Computed values

Compound  Space group  Case  Functional  Remark  Surface energy σ [J/m^2]
CuAl  R-3m  (10-10) slab, 5.6 Å thin film  PET-MAD-S 1.6 (machine-learned potential)  -  1.28
CuNi2Co2  R-3m  (10-11) slab, 8.5 Å thin film  r²SCAN+rVV10  doubtful: it includes the strain energy of another functional's geometry  2.77
In5PAs4  I-4m2  (100) slab, 4.3 Å thin film  LDA  doubtful: it includes the strain energy of another functional's geometry  0.56
VRuO4  P21/c  (010) surface, 9.5 Å film  PBE  doubtful: it includes the strain energy of another functional's geometry  0.76